| Compound | System | Theory | Remark | Result |
|---|---|---|---|---|
| attack of HF(aq) that breaks the Si–N bond of SiF3-NHSiH3 (a cluster representing silicon nitride) | 3 further explicit waters, etchant at 1 mol/L, associative path | ωB97M-V/SMD//B3LYP-D4 | this method missed its lab check; ωB97M-V's Si-N barriers are far below those from measured etch rates | Gibbs energy barrier at 25 °C (largest rise from the reactants or any minimum reached first) 45.7 kJ/mol; log10 of the Eyring rate per bond in s⁻¹ (25 °C, 1 mol/L of etchant) 4.8 |
| Si-O bond-breaking step in PSG wet etching by water alone (cluster model SiF3-OPO(OH)2) | 3 further explicit waters, in pure water, associative path | PBE0-D3(BJ)/SMD//B3LYP-D4 | this method missed its lab check | Gibbs energy barrier at 25 °C (largest rise from the reactants or any minimum reached first) 20.8 kJ/mol; log10 of the Eyring rate per bond in s⁻¹ (25 °C, in pure water) 9.1 |